compound	symmetry	experimental value	functional	formation energy from the elements [eV/atom]
AgO	P6₂22	Ag2O2 (P21/c): formation enthalpy -24.3 kJ/mol (single crystal, 298 K)	r2SCAN	-0.1
CsBa₂Pd₂Si₁₅	Imma	-	r2SCAN	-0.2
Pd₅Cd₂In₂	I4/mmm	-	r2SCAN	-0.5
Tl₃TaSe₂	R3m	-	r2SCAN+rVV10	-0.5